DFT results

LaYSe2 (P4/mmm) by PET-OMAD-S (machine-learned potential) → V/N 25.2 Å3/atom